Calculated properties

hexagonal YNi4B (yttrium nickel boride) [P6/mmm, #191] was studied in r2SCAN, where its mean atomic volume equals 12.2 Å^3/atom.

monoclinic InAl2GaN3As [Pm, #6] was studied in r2SCAN, where its mean atomic volume equals 14.3 Å^3/atom.

Within LDA, CS2 [P-3m1] is found to have a mean atomic volume of 13.3 Å^3/atom.

Ag2HgGeO4 [Aem2] was studied in PBEsol, where its mean atomic volume equals 14.9 Å^3/atom.

tetragonal Hf2Ir2Co2InGa [I-4, #82] was studied in PBEsol, where its mean atomic volume equals 15.3 Å^3/atom.

Within PET-OMat-S (machine-learned potential), tetragonal Fe4Pt4Ni intermetallic [I4/mmm, #139] (P = 4 GPa) is found to have a mean atomic volume of 12.7 Å^3/atom.

Within LDA, Sc3InN4 [Pm-3m] (-1% biaxial strain in the (001) plane) is found to have a mean atomic volume of 11.1 Å^3/atom.

monoclinic W2Ta3Ni intermetallic [Cm, #8] was studied in HISS, where its mean atomic volume equals 16.1 Å^3/atom.

Within r2SCAN, monoclinic La2YIn3S6 (lanthanum yttrium indium sulfide) [C2/m, #12] is found to have a mean atomic volume of 27.9 Å^3/atom.

Within r2SCAN, tetragonal V5Se4 (vanadium selenide) [I4/m, #87] (+3% strain applied along the [100] axis) is found to have a mean atomic volume of 16.1 Å^3/atom.

Within PBEsol, trigonal MgCd2HgTe4 (magnesium cadmium mercury telluride) [P3m1, #156] (P3m1 configuration, 10% heteroatomic pairs) is found to have a mean atomic volume of 33.9 Å^3/atom.

tetragonal Bi2RuFeO6 (bismuth ruthenium iron oxide) [P4/mmm, #123] (P = 5 GPa) was studied in CHGNet 0.3.0 (machine-learned potential), where its mean atomic volume equals 12.2 Å^3/atom.

tetragonal Fe6GaMg intermetallic [P4/mmm, #123] was studied in SevenNet-0 (machine-learned potential), where its mean atomic volume equals 12.6 Å^3/atom.

Within AM05, hexagonal HfPdP (hafnium palladium phosphide) [P-62m, #189] is found to have a mean atomic volume of 15.3 Å^3/atom.

PdHgF6 [R-3] was studied in WC, where its mean atomic volume equals 13.0 Å^3/atom.

Zr2TiCo2Si3 [Cmc21] was studied in r2SCAN, where its mean atomic volume equals 14.8 Å^3/atom.

ScNb3C2P2 [P3m1] (+0.5% uniaxial strain along [1-100]) was studied in PBEsol, where its mean atomic volume equals 13.7 Å^3/atom.

Within PBEsol, rhombohedral TiNb3C3 (titanium niobium carbide) [R3m, #160] is found to have a mean atomic volume of 12.0 Å^3/atom.

Within HSE06, InGaAl5P7 [R3m] (+1% biaxial strain in the (0001) plane) is found to have a mean atomic volume of 21.5 Å^3/atom.

LaYNi4Ga2 [P-6m2] was studied in LDA, where its mean atomic volume equals 16.2 Å^3/atom.

Al3B2P5 [I-4m2] was studied in HSE06, where its mean atomic volume equals 16.6 Å^3/atom.

tetragonal SrAuZnAs2 (strontium gold zinc arsenide) [I-4m2, #119] was studied in r2SCAN, where its mean atomic volume equals 21.8 Å^3/atom.

orthorhombic Y2WCo2 intermetallic [Immm, #71] was studied in BEEF-vdW, where its mean atomic volume equals 18.9 Å^3/atom.

Ti2TaIr [Ama2] was studied in BEEF-vdW, where its mean atomic volume equals 16.2 Å^3/atom.